Calculations on an O atom (neighbours Ga at 1.95 Å (which has 5 O), Zn at 2.06 Å (4 O), In at 2.12 Å (5 O), In at 2.29 Å (5 O); 1.58 Å from the defect) at an O vacancy (charge +2; the missing O was bonded to 1 In, 1 Ga and 2 Zn; nearest metals Ga at 2.0 Å, Zn at 2.1 Å, Zn at 2.2 Å, In at 2.4 Å and Ga at 3.5 Å) in amorphous InGaZnO₄ with HSE06 ΔSCF on r2SCAN geometries (remark: not checked against measurements; a learned potential made the glass; without the cell's charged background, about 0.2 eV higher per unit of positive charge) yield a core-electron binding energy shift ΔCEBE of O 1s from the O mean in the defect-free film of 0.60 eV.